Calculated properties

RPA, on RPBE's structures predicts that a (111)-oriented surface of fluorite-type PtGa$_{2}$ has a RPA adsorption energy of CO of -0.29 eV.
RPA, on RPBE's structures predicts that a (001)-oriented surface of B2 Nb1 W1 (#38) (sites: 2) has a RPA adsorption energy of CO of -1.51 eV.
RPA, on RPBE's structures predicts that a (11$\bar{2}$1)-oriented surface of B6 Hf2 Ta1 (#191) has a RPA adsorption energy of CO of -1.14 eV.
the study of adsorption in the RPA (on RPBE's orbitals and r2SCAN's structures) gives a (112)-oriented surface of Al2 Pt2 Y1 (#139) (sites: 2) a RPA adsorption energy of CO of -0.63 eV and an energy of on-top CO relative to the most favourable alternative site in the random-phase approximation of -0.18 eV.
RPA, on RPBE's structures gives a (001)-oriented surface of V1 W1 (#65) (sites: 2) a RPA adsorption energy of CO of -2.81 eV.
RPA, on RPBE's structures gives a (10$\bar{1}$1)-oriented surface of Cu4 Ge2 Hf3 (#189) a RPA adsorption energy of CO of -1.77 eV.
RPA, on RPBE's structures gives a (001)-oriented surface of Ga2 Pd5 Y1 (#139) a RPA adsorption energy of CO of -0.04 eV.
RPA, on RPBE's structures gives a (100)-oriented surface of Ni1 Sb1 Te1 (#198) (sites: 2) a RPA adsorption energy of CO of -0.57 eV.
RPA, on RPBE's structures gives a (001)-oriented surface of Cu1 Ru4 Ta3 (#47) a RPA adsorption energy of CO of -1.76 eV.
RPA, on RPBE's structures gives a (001)-oriented surface of Ca1 Ge1 Ni1 (#129) a RPA adsorption energy of CO of -0.40 eV.
RPA, on RPBE's structures predicts that a (110)-oriented surface of Nb has a RPA adsorption energy of CO of -2.15 eV.
RPA, on RPBE's structures gives a (111)-oriented surface of fluorite-type CoSi$_{2}$ (#225) (sites: 2) a RPA adsorption energy of CO of -1.28 eV.
RPA, on RPBE's structures gives a (0001)-oriented surface of C2 Ti1 V2 (#166) (sites: 2) a RPA adsorption energy of CO of -2.06 eV.
RPA, on RPBE's structures gives a (110)-oriented surface of Ga2 Sn1 Te1 (#122) (sites: 1) (remark: relaxed again to a volume 9% larger than its try's) a RPA adsorption energy of CO of -0.05 eV.
RPA, on RPBE's structures gives a (0001)-oriented surface of N1 Tm2 (#166) a RPA adsorption energy of CO of -2.14 eV.
RPA, on RPBE's structures predicts that a (011)-oriented surface of Ag5 Ca1 In7 (#44) (sites: 2) (remark: relaxed again to a volume 9% larger than its try's) has a RPA adsorption energy of CO of -0.01 eV.
RPA, on RPBE's structures predicts that a (010)-oriented surface of Hf1 N1 Zr3 (#31) has a RPA adsorption energy of CO of -2.89 eV.
the study of adsorption in the RPA (on RPBE's orbitals and r2SCAN+rVV10's structures) gives a (10$\bar{1}$4)-oriented surface of Mg1 N2 Ti1 (#166) (sites: 2) a RPA adsorption energy of CO of -0.19 eV and an energy of on-top CO relative to the most favourable alternative site in the random-phase approximation of -0.57 eV.
the study of adsorption in the RPA (on RPBE's orbitals and r2SCAN's structures) predicts that the (110) surface of chalcopyrite BeSiAs2 (I-42d) (sites: 1) has a RPA adsorption energy of CO of -0.50 eV.
RPA, on RPBE's structures gives a (0001)-oriented surface of N1 Zr3 (#194) (sites: 1) a RPA adsorption energy of CO of -3.05 eV.
RPA, on RPBE's structures predicts that a (001)-oriented surface of Al1 O1 Zr3 (#63) has a RPA adsorption energy of CO of -2.63 eV.
RPA, on RPBE's structures predicts that the (021) surface of ZrTa5C5 (Cm) (sites: 2) has a RPA adsorption energy of CO of -1.70 eV.
RPA, on RPBE's structures predicts that a (001)-oriented surface of Au4 Ca2 Pd3 (#69) has a RPA adsorption energy of CO of -0.31 eV.
RPA, on RPBE's structures predicts that the (110) surface of Ni2NbAl (Fm-3m) has a RPA adsorption energy of CO of -1.92 eV.
RPA, on RPBE's structures gives a (001)-oriented surface of Cu1 Ge2 Hf2 (#12) a RPA adsorption energy of CO of -0.86 eV.
RPA, on RPBE's structures gives a (001)-oriented surface of As3 Ni5 Sr1 (#63) a RPA adsorption energy of CO of -1.41 eV.
RPA, on RPBE's structures gives the (110) surface of BaAg2Zn3 (Cmcm) (remark: relaxed again to a volume 9% larger than its try's) a RPA adsorption energy of CO of -0.13 eV.
RPA, on RPBE's structures predicts that the (0001) surface of Sr2NiZn (R3m) has a RPA adsorption energy of CO of -0.33 eV.
RPA, on RPBE's structures gives a (001)-oriented surface of Nb12 Sn3 Ti1 (#47) a RPA adsorption energy of CO of -2.75 eV.
RPA, on RPBE's structures predicts that the (111) surface of Ni2Zn3Si (Fd-3m) has a RPA adsorption energy of CO of -0.72 eV.
RPA, on RPBE's structures gives the (0001) surface of Hf2BiN (P63/mmc) (sites: 2) a RPA adsorption energy of CO of -2.20 eV.
RPA, on RPBE's structures predicts that a (100)-oriented surface of Ge4 Ho2 Ta3 (#14) has a RPA adsorption energy of CO of -1.63 eV.